## C15 CePt2
r2SCAN meta-GGA results
DOS at EF with SOC: 0.65 per eV per atom